{"formula": "cubic Ca3AsBr3", "sg": "Pm-3m, cubic", "xc": "r2SCAN", "high-frequency dielectric constant ε∞ (r2SCAN)": 4.64}
{"formula": "tetragonal ThTiBr4Cl4", "sg": "I-4, tetragonal", "xc": "r2SCAN", "high-frequency dielectric constant ε∞ (r2SCAN)": 3.68}